{"compound": "NaPd2Si2", "space_group": "I4/mmm", "method": "PBEsol, quasi-harmonic to first order", "αL (directional mean, 300 K, PBEsol) [ppm/K]": 14.0, "average linear thermal expansion coefficient from 300 to 1000 K calculated with PBEsol [ppm/K]": 14.9, "PBEsol Grüneisen parameter γ at room temperature": 1.75}
{"compound": "Cu6HfSi6Y5", "space_group": "P-31m", "method": "r2SCAN meta-GGA", "spectral bandwidth of optical hyperbolicity [eV]": 0.00, "chroma C*": 20, "L* value": 72, "red–green coordinate a*": 13, "b* value": 15, "smallest principal value of ħω_p [eV]": 2.51}